DFT results

Q: What does PBEsol give for Nb3Rh (Fm-3m) (remark: doubtful)?
A: The average electron speed at the Fermi level is 3.450 10⁵ m/s.

Task: estimate the TM result for ZrRhAuZn (I-4m2).
Answer: average electron speed at the Fermi level 1.791 10⁵ m/s

Task: estimate the r²SCAN result for Pt2Si (Immm) (keeping the Cu2Si lattice) (remark: doubtful).
Answer: average electron speed at the Fermi level 6.108 10⁵ m/s

Q: What does PBEsol give for AgCu2Pt (I-4m2) (remark: doubtful)?
A: The average electron speed at the Fermi level is 7.714 10⁵ m/s.

Task: estimate the MN15-L result for L12 VPt3 (uniaxial strain ε = +1% along [111]) (remark: doubtful).
Answer: average electron speed at the Fermi level 2.930 10⁵ m/s

Task: estimate the WC result for TaZnSi2 (P4/mmm) (keeping the TaZnAl2 lattice) (remark: doubtful).
Answer: average electron speed at the Fermi level 5.204 10⁵ m/s

Task: estimate the PBEsol result for Ta2AgAl (I4/mmm) (remark: doubtful).
Answer: average electron speed at the Fermi level 4.341 10⁵ m/s and Drude plasma energy ħω_p along the c axis 3.483 eV

Q: What does HSE06 give for hcp Cd (uniaxial strain ε = -1.5% along [11-20]) (remark: doubtful)?
A: The average electron speed at the Fermi level is 12.70 10⁵ m/s.

Task: estimate the optB86b-vdW result for PbP (P-3m1).
Answer: average electron speed at the Fermi level 7.665 10⁵ m/s

Q: What does LAK give for Ca2PdIn (P4/mmm) (remark: doubtful)?
A: The average electron speed at the Fermi level is 7.675 10⁵ m/s.

Q: What does optB88-vdW give for B2 RhMg?
A: The average electron speed at the Fermi level is 5.663 10⁵ m/s.

Task: estimate the r2SCAN+SOC result for CoTe2 (P-3m1) (remark: doubtful).
Answer: average electron speed at the Fermi level 5.423 10⁵ m/s

Task: estimate the AM05 result for PdNiAuIn (Pmmm) (under biaxial strain of -1% in the (001) plane) (remark: doubtful).
Answer: average electron speed at the Fermi level 4.103 10⁵ m/s

Task: estimate the PBEsol result for Ag2InGa (P4/mmm) (remark: doubtful).
Answer: average electron speed at the Fermi level 10.96 10⁵ m/s

Q: What does LDA+SOC give for Ti2SiGe (P2/m) (remark: doubtful)?
A: The average electron speed at the Fermi level is 3.323 10⁵ m/s.

Q: What does rev-vdW-DF2 give for TiTaCu2 (P-6m2) (remark: doubtful)?
A: The average electron speed at the Fermi level is 2.508 10⁵ m/s.